Simulation summary

Within r2SCAN meta-GGA, LuBaHO2 [P3221, #154] is found to have a volume of 15.8 A^3/atom.

Within r2SCAN meta-GGA, GaZrGe [Cmcm, #63] is found to have a volume of 18.3 A^3/atom.

Within r2SCAN meta-GGA, SnB6 [P-3m1, #164] is found to have a volume of 11.7 A^3/atom.

Mg6GeTe8 [P-42m, #111] was studied in r2SCAN+rVV10, where its volume equals 33.7 A^3/atom.